Simulation summary

* V2Ru3Ir3 [R-3m]: MACE-MPA-0 (machine-learned potential) volume per atom 14 Å3/atom